First-principles data

Q: What does r2SCAN give for Rb2PbF6 (rubidium hexafluoroplumbate) (space group No. 186)?
A: The mass density is 5.02 g/cc, the E_compound − E_competing phases is 18 meV atom⁻¹ and the cohesion energy is 3.68 eV/atom.

Q: What does r2SCAN give for Ba2Mg4Cu11 (space group P-3m1)?
A: The mass density is 5.08 g/cc, the cohesion energy is 3.24 eV/atom and the DOS(E_F) is 0.533 per eV per atom.

Q: What does r2SCAN give for Hg2 Mg1 S4 Zn1 (space group No. 7)?
A: The mass density is 5.50 g/cc, the E_compound − E_competing phases is 30 meV atom⁻¹ and the cohesion energy is 2.75 eV/atom.

Task: estimate the r2SCAN+rVV10 result for Bi1 Hg1 K1 (space group No. 187).
Answer: mass density 6.75 g/cc, E_compound − E_competing phases 26 meV atom⁻¹, cohesion energy 1.74 eV/atom and DOS(E_F) 0.07 per eV per atom